| Crystal | Symmetry | System | Theory | Remark | Defect formation energy [eV] |
|---|---|---|---|---|---|
| ordered W0.5Mo0.5S1.5Se0.5 | P3m1 | Se_S (q = 0) (site 3 of 3), 24-atom host supercell, chemical potentials taken from the elemental phases | PET-OMAD-S (machine-learned potential) | doubtful: it includes the strain energy of another functional's geometry | 0.42 |
| HfTiSi3Ge | Cm | neutral Ti vacancy (site 2 of 2), 24-atom cell, from the pure elements | BLYP | doubtful: it includes the strain energy of another functional's geometry | 1.98 |